compound, symmetry, case, theory, remark, result
tetragonal germanium dioxide, -, "molybdenum on the germanium site (MoGe), charge 0, spin 1, about D2h symmetry, nucleus: Ge with 6 O at 1.86 to 1.91 Å, 3.47 Å from the atom with the most spin, mean of 4 alike", HSE06, the isotropic part lacks core polarization, smallest-magnitude principal value of the ⁷³Ge hyperfine tensor -5.98 MHz; germanium-73 hyperfine tensor eigenvalue with the middle absolute value -6.01 MHz; ⁷³Ge A-tensor eigenvalue of largest magnitude -6.75 MHz
aqueous cleavage of the Si-H bond of SiH2(CH3)-H (a cluster model of hydrogen-rich SiC or SiCO) by F⁻, -, "3 added explicit waters, c(etchant) = 1 mol/L, along the associative path", LC-ωPBE-D3(BJ)/SMD//B3LYP-D4, this method missed its lab check, maximum Gibbs energy rise from the reactants or any minimum to a later transition state at 25 °C 113.7 kJ mol⁻¹; base-10 logarithm of the per-bond Eyring rate in s⁻¹ at 25 °C and an etchant concentration of 1 mol L⁻¹ -7.1
monoclinic zirconia, -, "niobium on the zirconium site neighboring carbon on the oxygen site (NbZr–CO), charge +3, on the O site with 3 Zr at 2.05 to 2.16 Å, atom: Nb with 6 O at 1.96 to 2.29 Å and 1 C at 2.03 Å, part of the defect", r2SCAN ΔSCF, "such values missed their lab check, which had only other elements", Nb 3d core-level shift with respect to Nb_Zr in the +1 charge state -0.57 eV; Nb 3d initial-state CLS vs. Nb_Zr (q = +1) -0.53 eV; final-state screening term in ΔE_B(Nb 3d) relative to Nb_Zr(q = +1) -0.04 eV
the product complex of the gas-phase ligand exchange ZrCl4 + In(CH3)3 → Zr(CH3)Cl3 + In(CH3)2Cl, -, singlet, ωB97M-V//ωB97X-D3(BJ), not checked against measurements, enthalpy at 298 K with respect to the infinitely separated reactants -73.0 kJ mol⁻¹
bilayer of GaSe-type GaInSe2 (Se-Ga-In-Se from the bottom) on SnSe2 in AbC BaaB stacking, -, "sites labeled bottom to top, uppercase for anions and lowercase for cations, strained to the same lattice parameter", LDA, not checked against measurements, valence-band maximum (VBM) vs. vacuum above the slab -6.078 eV; conduction band edge with respect to the vacuum level above the slab -5.754 eV
molybdenum disilicide, "I4/mmm, #139", molybdenum vacancy (VMo), r2SCAN + dilute-defect thermodynamics, this method missed its lab check on diffusion in compounds; may not be converged with the cell's size, "E_f^eff (300 °C, stoichiometric) 2.39 eV; effective formation energy at 300 °C with 0.2 at.% excess Mo 5.93 eV; effective formation energy at 300 °C with 0.2 at.% excess Si 0.00 eV"
monoclinic hafnium oxide, "P2₁/c, #14", "tin on the hafnium site neighboring sulfur on the oxygen site (SnHf–SO), S = 1/2 center of charge +1 and roughly C1 symmetry, on the O site coordinated by 3 Hf at 2.08 Å on average", DD-PBE0 on HSE06 geometries, this charge is never the stable one, integrated spin density summed over all Hf sites 0.02 electrons; integrated spin density summed over all O sites 0.50 electrons; integrated spin density summed over all S sites 0.48 electrons; integrated spin density summed over all Sn sites 0.00 electrons
"surface-fluorinated α-Al₂O₃(0001), 10.2 F nm⁻²", -, "ligand transfer F* + GeCl4 → Cl* + GeFCl3, which hands Cl to a top Al atom (originally bonded to 2 O and 2 F), simulation cell with a 1.37 nm² cross-section parallel to the surface", rev-vdW-DF2//r2SCAN+rVV10, r2SCAN+rVV10 missed its lab check on barriers; a more strongly bound state lies off this path; the starting site has a lower form, overall activation barrier including product desorption (maximum energy increase from any state to a subsequent one) 0.62 eV
gas-phase oxidative addition Rh(hfac)(CO) + N2H4 → Rh(hfac)(NH2)2(CO), -, hfac: hexafluoroacetylacetonate, transition-state theory with Eckart tunneling on ωB97M-V//ωB97X-D3(BJ), this method missed its lab check on rates; spin-contaminated; may be far slower at low pressure; the pair may be trapped as a complex, base-10 logarithm of the high-pressure-limit probability of reaction per collision at 100 °C -10.7; base-10 logarithm of the high-pressure-limit probability of reaction per collision at 200 °C -9.6; base-10 logarithm of the high-pressure-limit probability of reaction per collision at 300 °C -8.9; base-10 logarithm of the high-pressure-limit probability of reaction per collision at 400 °C -8.3
C5H5N adsorbed on bare GaSb(110), -, "undissociated, 0.63 molecules/nm²", r2SCAN+rVV10, this method missed its lab check, E_ad (negative values indicate attraction to the surface) -1.32 eV
bare C54-TiSi2(001), -, "surface Ti atom (bonded to 8 Si, and to O of the adsorbate; 0.1 Å above the adsorbate-free surface's top heavy atom) beside reacted SiMe3(OMe) (split into C3H9Si (on Si and Ti) and CH3O (on Ti)), coverage 0.64 per nm²", PBEsol ΔSCF on r2SCAN+rVV10 geometries, "its lab check passed, but had no case like this; the thin slab distorts; the surface is metastable, as it has a lower form; other products may be lower", Ti 2p3/2 binding energy shift relative to the substrate peak 0.97 eV
the reaction H2O* + O* → 2 OH* on Al/Co-terminated CoAl(110) precovered with 6.6 AlCl per nm², -, 0.91 nm² cell, RPBE//rev-vdW-DF2, -, "transition-state energy relative to the separately adsorbed products 0.47 eV; coverage-induced shift of the transition-state energy from its clean-surface value, both relative to the gas phase 0.69 eV"
outward diffusion of Cl at the Ti(0001) surface, -, "1.9 Cl atoms/nm², from its most stable site up to 2.15 Å deep to that on the surface", RPBE on rescaled rev-vdW-DF2 geometries, "not checked against measurements; magnetic, but relaxed without spin", overall barrier height excluding zero-point energy 0.10 eV
"N-covered Nb(110) at a coverage of 13.0 N atoms/nm², starting from the clean surface", -, "removal of one surface atom as Nb(g), simulation cell with a 0.92 nm² cross-section parallel to the surface", RPBE//r2SCAN+rVV10, "not checked against measurements; a rebuilt layer, which a real surface needn't reach; an upper bound", "lowest-energy removal cost among the sites examined, any ligands taken off the surface 7.77 eV"
near-interface In vacancy at HfO₂ on In-terminated InAs(001), -, "6.7 Å into the InAs from interface 2, the lower cation-terminated (001) face of InAs against HfO2, at a site bonded to 4 As", HISS, one site in one model; one charge is only metastable; the defect moves or rebonds away from this site; the same calculation in HSE06 missed its lab check, thermodynamic charge-state transition energy (+3/+2) from the valence band top of InAs 0.72 eV; thermodynamic charge-state transition energy (+2/+1) from the valence band top of InAs -0.04 eV; thermodynamic charge-state transition energy (+1/0) from the valence band top of InAs 1.04 eV; thermodynamic charge-state transition energy (+1/-3) from the valence band top of InAs 0.72 eV
"TaN(100) (cubic, clean, distorted)", -, "reacted SiCl2 (split into ClSi (on N and Ta) and Cl (on Ta)), adsorbed at an areal density of 0.65/nm²", r2SCAN on r2SCAN+rVV10 geometries, "the thin slab distorts; the surface is metastable, as it has a lower form; includes a rearrangement of the slab; other products may be lower", work function after adsorption 3.98 eV
cluster of 4 Re atoms on the clean W termination of WC(0001), -, "lowest-energy geometry found, no chemical reaction with the support", GGA-PBEsol, the same calculation in r2SCAN+rVV10 missed its lab check, "per-atom dissociation energy of the supported cluster into isolated adatoms 0.41 eV; energy required to detach a single atom from the cluster onto the bare surface as an isolated adatom 1.00 eV; E_form per atom (vs. bulk metal) 1.30 eV; per-atom atomization energy of the supported cluster, to free atoms and the bare surface 7.48 eV; energy cost of dividing into two surface-bound clusters with 2 and 2 atoms 1.65 eV"
"Sc,H-codoped polar orthorhombic ZrO₂ (Pca2₁) with Sc on 3.12% of cation sites and H on 1.56% of anion sites", -, "unstressed, disorder represented by a single Zr₃₁ScO₆₃H quasirandom cell", r2SCAN+rVV10, -, mass density ρ 5.951 g/cm^3; effective polar phonon wavenumber 312 1/cm
fifth transition state in the aqueous cleavage of the Si-N bond of Si(NH2)2(OH)-NHSiH3 (a cluster model of silicon nitride) by acid hydrolysis with H3O⁺, -, "2 further explicit waters, etchant at 1 mol/L, associative path; at this point: Si-N breaks", B3LYP-D4/C-PCM, -, Si–N distance to the leaving group 2.562 Å; modulus of the imaginary frequency ω_i 113 1/cm
bixbyite In2O3, Ia-3, "interstitial Si, charge +4", r²SCAN, -, minimum principal value of the onsite force-constant tensor Φ_ii of the silicon atom 41.8 eV/Å²; on-site IFC of Si (intermediate axis) 46.9 eV/Å²; on-site IFC of Si (stiffest axis) 50.2 eV/Å²
bilayer of GaSe-type GaInS2 (S-Ga-In-S from the bottom) on SnSe2 in AbC AccA stacking, -, "sites labeled bottom to top, uppercase for anions and lowercase for cations, strained to the same lattice parameter", LDA, not checked against measurements, valence-band maximum (VBM) vs. vacuum above the slab -6.241 eV; conduction band edge with respect to the vacuum level above the slab -5.630 eV
"Cl adatom on the Si-terminated (011) facet of IrSi, with lattice parameters b < a < c and 5.1 OH per nm² preadsorbed", -, 1.57 nm² of surface per periodic cell, rev-vdW-DF2, -, "shortest interfacial Cl–Ir bond, adsorbate Cl to surface Ir 2.49 Å"
β-silicon nitride, "P6₃/m, #176", "silicon-on-nitrogen antisite neighboring carbon on the nitrogen site (SiN–CN), defect charge +1, S = 1/2, N positions (3 × Si, d_avg = 1.73 Å) and (3 × Si, d_avg = 1.73 Å), ~C1 point symmetry", r2SCAN on HSE06 geometries, this charge is never the stable one, integrated spin density summed over all C sites 0.00 electrons; integrated spin density summed over all N sites 0.42 electrons; integrated spin density summed over all Si sites 0.58 electrons
gaseous C19H46N3SbSi3 (SMILES CC(C)(C)[N]1[Sb]2[N](C(C)(C)C)[Si](C)(C)C([Si]1(C)C)[Si](C)(C)[N]2C(C)(C)C), -, "from the P21/c crystal, 4 f.u. per primitive cell", rev-vdW-DF2, -, net dipole moment 1.44 D; average length of the Sb–N bonds 2.092 Å; average length of the Si–N bonds 1.750 Å; average length of the Si–C bonds 1.892 Å